Crystal & System & Functional & Remark & Result \\
\hline
interstitial-type O defect near the boundary of non-crystalline HfO$_{2}$ on non-crystalline InGa$_{3}$Zn$_{2}$O$_{8}$ & 6.3 Å into the amorphous InGa3Zn2O8 from interface 1, bonded to 1 Ga + 1 O at charge +1, bonded to 1 Ga + 1 In + 2 Zn at charge -2 & HSE06 & one site in one model; the defect moves or rebonds away from this site; its depth differs with its charge; this method missed its lab check & isotropic HFCC (17O) of the atom with the largest spin population, charge state -1 -71.6 MHz \\
interstitial O near the orthorhombic HfO$_{2}$(100)/amorphous SiO$_{2}$ interface & 0.5 Å into the amorphous SiO2 from interface 1, bonded to 1 Hf + 1 O at charge +1, bonded to 1 Hf + 1 Si at charge -2 & HSE06 & one site in one model; this method missed its lab check & isotropic HFCC (17O) of the atom with the largest spin population, charge state -1 -42.9 MHz \\
interstitial-type O defect near the boundary of non-crystalline Al$_{2}$O$_{3}$ on non-crystalline InGa$_{3}$Zn$_{2}$O$_{8}$ & 5.8 Å into the amorphous InGa3Zn2O8 from interface 1, bonded to 1 O at charge +2, bonded to 1 Ga + 2 In + 1 Zn at charge -2 & HSE06 & one site in one model; this method missed its lab check & isotropic HFCC (17O) of the atom with the largest spin population, charge state +2 -44.0 MHz \\